{"formula": "monoclinic YbH2O2Cl (0 1 0)", "sg": "P21/m, No. 11", "case": "film thickness 7.0 Å", "xc": "rev-vdW-DF2", "remark": "4f levels left out", "IP [eV]": 7.48}
{"formula": "HfS2Br2", "case": "sheet", "xc": "LAK", "E_vac − E_CBM [eV]": 4.15}
{"formula": "TaSe2", "sg": "P-6m2", "case": "Na substituting for Ta (site 3 of 3), 1 in 12", "xc": "rVV10", "substitution energy [eV]": 1.55}
{"formula": "rhombohedral ScIn3GaN5", "sg": "R3m, No. 160", "xc": "DFT (PBEsol)", "remark": "without LO-TO splitting", "highest optical phonon frequency at Γ [cm⁻¹]": 670}
{"formula": "CoPt8", "sg": "I4/mmm", "case": "(100) surface, 12.4 Å film", "xc": "PBEsol+DMFT", "maximum long-time d-shell magnetic moment in the paramagnetic phase [μ_B]": 1.766, "maximum instantaneous local moment of a d shell [μ_B]": 1.981}
{"formula": "α-nickel molybdate", "case": "Sb_Ni (site 2 of 2), substitution level 1/4", "xc": "r2SCAN+rVV10", "substitution energy [eV]": 2.48}
{"formula": "monoclinic Sn2SbAsSTe4", "sg": "C2/m, No. 12", "xc": "MACE-MPA-0 (machine-learned potential)", "remark": "doubtful: it includes the strain energy of another functional's geometry", "formation energy from the elements [eV per atom]": -0.20}
{"formula": "Ru", "sg": "Fm-3m", "case": "Ni substituting for Ru, 1 in 27", "xc": "r2SCAN meta-GGA", "D(E) averaged from about 0.4 eV below to about 0.4 eV above EF [states/eV per atom]": 1.008}
{"formula": "orthorhombic MgCuO2", "sg": "Cmme, No. 67", "xc": "vdW-DF-cx", "D(E) averaged from about 0.4 eV below to about 0.4 eV above EF [states/eV per atom]": 0.274}
{"formula": "tetragonal Na5BrI4", "sg": "I4/mmm, No. 139", "case": "Te_I (site 2 of 2), substitution level 1/12", "xc": "GAM", "remark": "doubtful: it includes the strain energy of another functional's geometry", "substitution energy [eV]": 2.47}
{"formula": "orthorhombic BaTeS3 (0 0 1)", "sg": "Pnma, No. 62", "case": "film thickness 16.5 Å", "xc": "r2SCAN+SOC", "remark": "doubtful: it includes the strain energy of another functional's geometry", "surface energy σ [J/m2]": 0.29}
{"formula": "Zr3NiCu2Al3", "sg": "P-62m", "case": "(10-10) surface, 22.5 Å film", "xc": "HSE06 hybrid DFT", "computed band gap [eV]": 0.00}
{"formula": "tetragonal Ni3InAl2 (1 1 0)", "sg": "P4/mmm, No. 123", "case": "film thickness 8.3 Å", "xc": "HSE06 hybrid DFT", "computed band gap [eV]": 0.00}
{"formula": "rhombohedral Y4Pd2Ag (10-11)", "sg": "R-3m, No. 166", "case": "film thickness 12.6 Å", "xc": "HISS", "computed band gap [eV]": 0.00}
{"formula": "trigonal TiTa2Nb5C4", "sg": "P3m1, No. 156", "case": "W_Ti, substitution level 1/4", "xc": "r2SCAN meta-GGA", "substitution energy [eV]": 0.35}
{"formula": "orthorhombic Au2Zn2Al (1 1 0)", "sg": "Cmc21, No. 36", "case": "film thickness 12.5 Å", "xc": "HSE12", "D(E) averaged from about 0.2 eV below to about 0.2 eV above EF [states/eV per atom]": 0.209}
{"formula": "trigonal arsenic", "sg": "P-3m1, No. 164", "case": "sheet, 1 layer thick", "xc": "r2SCAN+D4", "E_vac − E_CBM [eV]": 3.74}
{"formula": "rhombohedral Hf2Zr2Ti3N7", "sg": "R3m, No. 160", "case": "O_N (site 2 of 7), O doping level: 4.76%", "xc": "DFT (PBEsol)", "D(E) averaged from about 0.4 eV below to about 0.4 eV above EF [states/eV per atom]": 0.367}
{"formula": "rhombohedral BaMgCu2", "sg": "R-3m, No. 166", "case": "Ag_Mg, substitution level 1/8", "xc": "HSE06 hybrid DFT", "D(E) averaged from about 0.4 eV below to about 0.4 eV above EF [states/eV per atom]": 0.434}
{"formula": "rhombohedral AlMgZnSbO6", "sg": "R3, No. 146", "xc": "r2SCAN meta-GGA", "formation energy from the elements [eV per atom]": -2.30}
{"formula": "monoclinic Ca3Y3As2PS3", "sg": "Cm, No. 8", "xc": "r2SCAN+rVV10", "remark": "doubtful", "average electron effective mass [mₑ]": 0.30}
{"formula": "hexagonal Hf4SeS", "sg": "P-6m2, No. 187", "xc": "DFT (PBEsol)", "D(E) averaged from about 0.4 eV below to about 0.4 eV above EF [states/eV per atom]": 0.470}
{"formula": "Mg2Zn6S7Se", "sg": "P3m1", "case": "Cl substituting for S (site 4 of 7), 1 in 21", "xc": "HSE06 hybrid DFT", "computed widest band gap in the vicinity of the Fermi level [eV]": 2.448, "computed energy separation between the highest filled and lowest empty states [eV]": 0.000}
{"formula": "tetragonal Zr2InGa2", "sg": "P4/mbm, No. 127", "case": "In_Ga⁰, 30-atom supercell, referenced to the pure elements", "xc": "r2SCAN meta-GGA", "E_f [eV]": 1.12}
{"formula": "trigonal Sr3TiFe2O9", "sg": "P-3m1, No. 164", "case": "V_Sr⁰ (site 1 of 2), 45-atom supercell, referenced to the pure elements", "xc": "DFT (PBEsol)", "E_f [eV]": 7.59}
{"formula": "tetragonal V5Ga3 (1 0 0)", "sg": "I-4m2, No. 119", "case": "film thickness 5.5 Å", "xc": "HSE06 hybrid DFT", "remark": "doubtful: it includes the strain energy of another functional's geometry", "surface energy σ [J/m2]": 2.47}
{"formula": "tetragonal LaAuO (1 0 1)", "sg": "P4/nmm, No. 129", "case": "film thickness 3.5 Å", "xc": "AM05", "computed smallest valence-to-conduction band gap at the same k-point [eV]": 1.978}
{"formula": "wolframite-type InVO4", "sg": "P2/c", "case": "Mn substituting for V, 1 in 4", "xc": "DFT-LDA", "net magnetic moment of the simulation cell (spin only) [μ_B]": 2, "maximum spin magnetic moment on a single atom [μ_B]": 1.754}
{"formula": "hexagonal Zr5InPb3", "sg": "P63/mcm, No. 193", "case": "Sn_In, substitution level 1/4", "xc": "DFT (PBEsol)", "substitution energy [eV]": -0.61}
{"formula": "tetragonal Sc3Ru2Pt", "sg": "P4/mmm, No. 123", "xc": "HSE06 hybrid DFT", "computed band gap [eV]": 0.00}
{"formula": "orthorhombic TiW2NbO8 (0 1 0)", "sg": "Cmm2, No. 35", "case": "film thickness 10.3 Å", "xc": "r2SCAN meta-GGA", "surface energy σ [J/m2]": 1.37}
{"formula": "KNaSr2Br6", "sg": "R3", "case": "neutral Br vacancy (site 1 of 2), 30-atom cell, from the pure elements", "xc": "HSE06 hybrid DFT", "E_f [eV]": 4.33}